Simulation summary

According to r2SCAN+rVV10, the reaction O(surface) + Cl2(g) → 2 Cl(surface) + 1/2 O2(g) on RuO₂(110) from a bare start, with 3.4 O per nm² substituted, each by 2 Cl (simulation cell with a 1.18 nm² cross-section parallel to the surface) (remark: not checked against measurements; its electronic state is in doubt) has a mean reaction energy (from zero up to this coverage) of -1.64 eV.

According to ωB97M-V//ωB97X-D3(BJ), gaseous HNSi (name: iminosilylene) (remark: not checked against measurements; more diffuse functions might bind the anion more; the ion is at best metastable) has an anion vertical detachment energy of 0.14 eV.

At the transition-state theory on HSE06-D3(BJ)//r2SCAN+rVV10 level, the reaction Ru(tmm)(CO)3 → Ru(tmm)(CO)2* + CO (Ru(tmm)(CO)3 = tricarbonyl(trimethylenemethane)ruthenium) at a full inhibitor layer of bis(dimethylamino)dimethylsilane (bound by SiMe2(NMe2)2 + H* → SiC4H12N* + C2H7N; 1.7 per nm²), less one molecule per cell, on amorphous HfO₂ with 6.7×10¹⁴ OH/cm² (1.19 nm² surface unit cell, gas-phase pressure of 10 Pa) (remark: not checked against measurements; a spectator ligand has slipped on or left its metal; one patch of a glass that a learned potential made; with estimated vibrations) shows a Arrhenius activation energy of the reaction from the adsorbed state (250 °C) of 1.81 eV, a log10 of the rate constant of the reaction from the adsorbed state in s⁻¹ (250 °C) of -4.3, a log10 of the reverse rate constant in s⁻¹ (250 °C) of 5.0 and a log10 of the reaction probability per collision (250 °C) of -11.4.

According to PBE0-D4//rev-vdW-DF2, the sublimation 1/2 Ti2(C6H12O2)2(dmae)4(s) → TiC14H32N2O4(g) (C6H12O2 has SMILES CC(C)([O-])C(C)(C)[O-]) (P1̄ molecular crystal with 1 formula unit in the primitive unit cell) (remark: the same calculation in rev-vdW-DF2 missed its lab check on differences between like compounds) has a static sublimation energy (no vibrations) of 99.4 kJ/mol and a sublimation enthalpy at 298 K (estimated as the static energy minus 2RT) of 94.5 kJ/mol.

According to PBE0-D3(BJ)//ωB97X-D3(BJ), the complex of Al(SiH₃)(CH₃)Cl with SiH₃CH₃ resulting from gas-phase silyl group transfer between Al(CH₃)₂Cl and Si₂H₆ (S = 0) (remark: not checked against measurements) has an enthalpy at 298 K relative to the separated reactants of -28.8 kJ/mol.

According to ωB97X-D3(BJ), gaseous MoOF2 (name: difluorooxomolybdenum) has a harmonic wavenumber (mode 1 of 6 in ascending order) of 151 cm-1, a harmonic wavenumber (mode 2 of 6 in ascending order) of 168 cm-1, a harmonic wavenumber (mode 3 of 6 in ascending order) of 212 cm-1, a harmonic wavenumber (mode 4 of 6 in ascending order) of 658 cm-1, a harmonic wavenumber (mode 5 of 6 in ascending order) of 669 cm-1 and a harmonic wavenumber (mode 6 of 6 in ascending order) of 1103 cm-1.

At the B2GP-PLYP-D3(BJ)//ωB97X-D3(BJ) level, the gas-phase dissociation W(CO)5(CNMe) → W(CO)5 + CNMe (CNMe: methyl isocyanide) (remark: not checked against measurements) shows a bond dissociation energy at 0 K of 2.33 eV.

At the RPBE level, 2-atom Ir nucleus on a Ru(0001) substrate (no reaction with the surface) (remark: the same calculation in r2SCAN+rVV10 missed its lab check) shows an energy of the heaped or upright form less the flat-lying form of 2.45 eV.

According to LAK on r2SCAN geometries, a Ga atom (bonded to 4 O; 3.45 Å from the defect) at an O vacancy holding one H (charge -1; as H on metal; the missing O was bonded to 3 Ga; nearest metals Ga at 1.1 Å, Ga at 1.6 Å, Ga at 2.5 Å, Ga at 3.1 Å and Ga at 3.4 Å) in amorphous Ga₂O₃ (remark: such values missed their lab check; a learned potential made the glass; metals trap two of the electrons, and in HSE06 such forms are almost never as stable as charge +1) has a quadrupole coupling C_Q of ⁷¹Ga of 26.4 MHz.

According to PBEsol + Boltzmann transport, 6R-CaSi₂ in R3̄m, No. 166 (remark: the same calculation in r2SCAN missed its lab check) has a phonon-limited resistivity at 373 K (along a) of 27.2 μΩ cm, a phonon-limited resistivity at 373 K (along c) of 37.5 μΩ cm and a phonon-limited resistivity at 373 K (averaged over directions) of 29.9 μΩ cm.

According to r2SCAN+rVV10 with PBEsol's Born charges and ε∞, a (111)-oriented SrTiO₃/SrHfO₃ perovskite superlattice (1/3 cation-plane sequence, zero-stress P21/c monodomain, pseudocubic convention a ≤ b ≤ c, fixed-strain response at 0 K) (remark: not checked against measurements; omits the quantum motion that keeps real SrTiO3 non-polar) has a lowest principal static permittivity of 34.6, a middle principal static permittivity of 40.2 and a highest principal static permittivity of 45.3.

At the r2SCAN+rVV10 level, Sr-doped polar orthorhombic ZrO₂ (Pca2₁) with Sr on 3.12% of cation sites and charge-compensating vacancies on 1.56% of O sites (-1% biaxial strain relative to the polar phase's (111) plane, lowest-energy orientation for this phase, one Zr₃₁SrO₆₃ SQS cell) shows a mean Bader charge of Sr of 1.59 e, a mean Bader charge of Zr of 2.68 e and a mean Bader charge of O of -1.35 e.